formula; symmetry; theory; result
CeW2Si2C; P4/mmm; r2SCAN; absolute local spin moment on Ce including SOC 0.70 Bohr magnetons
Sc4Co2NiIr; R-3m; r2SCAN; "absolute local spin moment on Sc including SOC 0.22 Bohr magnetons; absolute local spin moment on Co including SOC 1.35 Bohr magnetons; absolute local spin moment on Ni including SOC 0.56 Bohr magnetons; absolute local spin moment on Ir including SOC 0.17 Bohr magnetons; net spin magnetisation including spin-orbit coupling 1.33 μB per formula unit"
TlGdAgTe3; Cmcm; r2SCAN+rVV10; absolute local spin moment on Gd including SOC 7.02 Bohr magnetons
Na2PbNpS4; P2/m; r2SCAN; absolute local spin moment on Np including SOC 2.80 Bohr magnetons
Fe3V2P6O24Te; P1; r2SCAN+U; absolute local spin moment on Fe including SOC 4.00 Bohr magnetons
Rb2LaNpSe4; P2/m; r2SCAN+rVV10; absolute local spin moment on Np including SOC 3.60 Bohr magnetons
Bi2NpMoO8; Cmmm; r2SCAN; absolute local spin moment on Np including SOC 2.44 Bohr magnetons
Tl3Np3ZrS8; R-3m; r2SCAN+rVV10; "absolute local spin moment on Np including SOC 3.42 Bohr magnetons; net spin magnetisation including spin-orbit coupling 11.58 μB per formula unit"
KCaNpBr6; P-31c; r2SCAN+rVV10; absolute local spin moment on Np including SOC 3.63 Bohr magnetons
Mn3Pd2Au3; P-62m; r2SCAN; absolute local spin moment on Mn including SOC 4.14 Bohr magnetons
CoPt8; I4/mmm; r2SCAN; "absolute local spin moment on Co including SOC 2.30 Bohr magnetons; absolute local spin moment on Pt including SOC 0.15 Bohr magnetons; net spin magnetisation including spin-orbit coupling 3.37 μB per formula unit"
LiNiU2S5; Cmc21; r2SCAN; "absolute local spin moment on Ni including SOC 0.92 Bohr magnetons; absolute local spin moment on U including SOC 1.93 Bohr magnetons"
NaTlV2Cl8; R-3; r2SCAN+U+rVV10; "absolute local spin moment on V including SOC 1.65 Bohr magnetons; net spin magnetisation including spin-orbit coupling 4.00 μB per formula unit"
Eu4NiRe2O12; R3m; r2SCAN+U; "absolute local spin moment on Eu including SOC 6.55 Bohr magnetons; absolute local spin moment on Ni including SOC 1.65 Bohr magnetons; net spin magnetisation including spin-orbit coupling 29.81 μB per formula unit"
RbKPuBr6; Cc; r2SCAN+U; "absolute local spin moment on Pu including SOC 3.83 Bohr magnetons; net spin magnetisation including spin-orbit coupling 3.87 μB per formula unit"
TlCu2SnCl8; P-1; r2SCAN+rVV10; absolute local spin moment on Cu including SOC 0.33 Bohr magnetons
MnNpCl5; C2/c; r2SCAN+U+rVV10; "absolute local spin moment on Mn including SOC 4.34 Bohr magnetons; absolute local spin moment on Np including SOC 3.54 Bohr magnetons; net spin magnetisation including spin-orbit coupling 1.12 μB per formula unit"
CoIr6Zn; C2/m; r2SCAN; absolute local spin moment on Co including SOC 1.98 Bohr magnetons
CrPaSb2O8; Cmmm; r2SCAN+U; absolute local spin moment on Cr including SOC 2.55 Bohr magnetons
Ta2Ni3Si; R-3m; r2SCAN; "absolute local spin moment on Ta including SOC 0.43 Bohr magnetons; absolute local spin moment on Ni including SOC 0.56 Bohr magnetons; net spin magnetisation including spin-orbit coupling 2.77 μB per formula unit"
Ni14IrPt; Amm2; r2SCAN; "absolute local spin moment on Ir including SOC 0.48 Bohr magnetons; absolute local spin moment on Pt including SOC 0.25 Bohr magnetons; net spin magnetisation including spin-orbit coupling 11.10 μB per formula unit"
BiFeO3 (BFO); R-3; r2SCAN+U; absolute local spin moment on Fe including SOC 4.01 Bohr magnetons
Tl3MnCl7; P4/mbm; r2SCAN+U+rVV10; "absolute local spin moment on Mn including SOC 3.18 Bohr magnetons; net spin magnetisation including spin-orbit coupling 3.00 μB per formula unit"
KPbVCl6; P312; r2SCAN+U+rVV10; "absolute local spin moment on V including SOC 1.76 Bohr magnetons; net spin magnetisation including spin-orbit coupling 2.00 μB per formula unit"
Hf2TiPt; P4/mmm; r2SCAN; absolute local spin moment on Ti including SOC 1.34 Bohr magnetons
Hf4CoGe; I422; r2SCAN; absolute local spin moment on Co including SOC 1.26 Bohr magnetons
NiRhPtZn; F-43m; r2SCAN; "absolute local spin moment on Ni including SOC 1.08 Bohr magnetons; absolute local spin moment on Rh including SOC 0.68 Bohr magnetons; absolute local spin moment on Pt including SOC 0.27 Bohr magnetons; net spin magnetisation including spin-orbit coupling 1.90 μB per formula unit"
K2Cr2US6; C2/m; r2SCAN; "absolute local spin moment on Cr including SOC 2.85 Bohr magnetons; absolute local spin moment on U including SOC 1.74 Bohr magnetons; net spin magnetisation including spin-orbit coupling 7.88 μB per formula unit"
CsCuNpSe3; Cmcm; r2SCAN+rVV10; absolute local spin moment on Np including SOC 2.91 Bohr magnetons
K3Ce2USe6; C2/m; r2SCAN+rVV10; "absolute local spin moment on Ce including SOC 1.04 Bohr magnetons; absolute local spin moment on U including SOC 2.50 Bohr magnetons; net spin magnetisation including spin-orbit coupling 4.87 μB per formula unit"
MnAl2Sb2(PO4)6; P21/c; r2SCAN+U; "absolute local spin moment on Mn including SOC 4.33 Bohr magnetons; net spin magnetisation including spin-orbit coupling 5.00 μB per formula unit"
YbAg2; I4/mmm; r2SCAN; absolute local spin moment on Yb including SOC 0.19 Bohr magnetons